DFT results

compound, system, functional, remark, lowest integrated spin density on a single F atom (Hirshfeld partitioning), highest Hirshfeld spin population among the fluorine atoms
gaseous Nb(tBu)F4⁺, "doublet, cation of: (tert-butyl)tetrafluoroniobium", ωB97X-D3(BJ), the ion is at best metastable, 0.01, 0.04